A random alloy of Y0.1In0.9TaO4 [P2/c, #13] was studied in r²SCAN, where its mixing energy equals 4.5 meV/atom, its interaction parameter equals 0.302 eV per shared site, its density equals 8.13 g/cm³ and its volume above Vegard's law equals 0.4 %.